DFT results

[r2SCAN+U] beta-Ni2P2O7: net moment = 0.00 μB per atom